## intermetallic TaMnAl$_{10}$ (P312, no. 149)
PBE results
DOS within ~0.4 eV of E$_{F}$: 0.280 states/eV per atom

## ordered GaSe$_{0.75}$S$_{0.25}$ (P3m1, no. 156), (0001) in-plane biaxial strain of -2%
optB86b-vdW results
reciprocal of the direction-averaged inverse hole effective mass: 0.292 m0

## Sb$_{4}$S$_{3}$SeTe$_{2}$, 2D form, uniaxial strain of +2.4% in the sheet plane, transverse to the shortest primitive vector, no Poisson relaxation
PBEsol results
remark: doubtful
ionization energy: 5.23 eV

## indium aluminum nitride In$_{5}$AlN$_{6}$ (P-4m2, no. 115)
GFN1-xTB (tight binding) results
cell volume per atom: 16.4 Å³ per atom

## C15 Ir$_{2}$Sr
PBE results
lattice parameter along the a axis: 7.751 angstrom
volumetric mass density: 13.46 g/cm3
mean nearest-neighbor separation: 2.898 angstrom
distance from strontium to the closest atom in its first coordination shell: 3.214 angstrom
largest Sr–ligand distance in the first coordination shell: 3.356 angstrom
lab value: a = 7.7 Å (C15)

## molybdenum niobium nitride Mo$_{2}$NbN$_{3}$ (P-6, no. 174)
PBEsol+SOC results
DOS within ~0.2 eV of E$_{F}$: 0.802 states/eV per atom

## CsLiTa2O6 (Fm-3m)
r2SCAN results
remark: doubtful: it includes the strain energy of another functional's geometry
heat of formation: -2.69 eV per atom

## GaIn$_{3}$PSb$_{3}$ (Pmm2, no. 25)
MACE-MPA-0 (machine-learned potential) results
cell volume per atom: 31.9 Å³ per atom